{"compound": "gas-phase dissociative ionization e⁻ + GeMe3Et → GeMe2Et⁺ + CH3 + 2 e⁻", "method": "r2SCAN-D4//ωB97X-D3(BJ)", "remark": "not checked against measurements", "Eth (thermochemical, 0 K) [eV]": 9.44}
{"compound": "hydroxylated α-Al2O3(0001) with 15.3 × 10¹⁴ bridging OH cm⁻², after replacing 0.7 × 10¹⁴ OH cm⁻² by Cl", "system": "reaction OH(surface) + HCl(g) → Cl(surface) + H2O(g), A = 1.37 nm² per surface cell", "method": "RPA@PBEsol//r2SCAN+rVV10", "remark": "not checked against measurements", "mean ΔE_rxn from zero up to this coverage [eV]": 0.40}
{"compound": "gas-phase dissociative electron attachment e⁻ + SiMe(CF3) → Si(CF3)⁻ + CH3", "method": "r2SCAN-D4//ωB97X-D3(BJ)", "remark": "not checked against measurements", "Eth (thermochemical, 0 K) [eV]": 0.99}
{"compound": "gas-phase dissociative electron attachment e⁻ + InCl2(dmae) → InCl2 + dmae⁻", "system": "dmae: 2-dimethylaminoethoxo", "method": "PBE0-D3(BJ)//ωB97X-D3(BJ)", "remark": "not checked against measurements", "Eth (thermochemical, 0 K) [eV]": 2.13}
{"compound": "free sheet of graphene", "system": "one impact of a neutral 35 eV Ar atom, θi = 0° from the normal, aim point 0.1 Å off the center of the widest top-layer gap, impact parameter b = 1.32 Å (top C) and 1.36 Å (top C), T_slab = 0 K, depth = 0 at the topmost host atom, positive downward", "method": "r2SCAN molecular dynamics", "remark": "one trajectory, not a mean", "kinetic energy of the substrate at t = 1 fs [eV]": 0.00, "kinetic energy of the substrate at t = 6 fs [eV]": 0.00, "kinetic energy of the substrate at t = 11.1 fs [eV]": 0.08, "kinetic energy of the substrate at t = 16.8 fs [eV]": 1.86, "kinetic energy of the substrate at t = 19.7 fs [eV]": 4.49, "kinetic energy of the substrate at t = 31.8 fs [eV]": 16.77}
{"compound": "rhombohedral YOF", "space_group": "R-3m", "system": "Mo on Y's site", "method": "r2SCAN with HSE06 band edges", "remark": "less sure for a partly filled d or f shell; the host's gap may be too narrow", "acceptor level (0/-) above Ev [eV]": 4.93, "acceptor level (0/-) below Ec [eV]": 1.71, "double acceptor level (-/2-) above Ev [eV]": 5.41, "double acceptor level (-/2-) below Ec [eV]": 1.23}
{"compound": "gas-phase reaction BiH2(OEt) → BiH + EtOH", "method": "ωB97M(2)//PBE0-D3(BJ)", "remark": "not checked against measurements; spin-orbit coupling is treated only roughly", "enthalpy of reaction at 298 K [kJ/mol]": 6.8}
{"compound": "dissociative electron attachment to gas-phase Si(CF3) giving Si⁻ + CF3", "method": "PBE0-D3(BJ)//ωB97X-D3(BJ)", "remark": "not checked against measurements", "Eth (thermochemical, 0 K) [eV]": 1.28}